1. RbSc2Cl7 in Cmmm, +3% biaxial strain in the (001) plane, other dimensions held: r2SCAN+D3(BJ) lowest optical phonon at the zone centre (negative if imaginary) 41.23 cm⁻¹, mean electronic relative permittivity 3.389, long-wavelength refractive index (mean over directions) 1.841
2. Sr6S5Se in C2/m, +2.25% biaxial strain in the (001) plane: MACE-MPA-0 (machine-learned potential) lowest optical phonon at the zone centre (negative if imaginary) 83.04 cm⁻¹
3. Ti2TaMoNb2C6 in C2: DFT (PBEsol) lowest optical phonon at the zone centre (negative if imaginary) 109.8 cm⁻¹
4. ZrGa2 in P6/mmm: r2SCAN meta-GGA lowest optical phonon at the zone centre (negative if imaginary) 55.27 cm⁻¹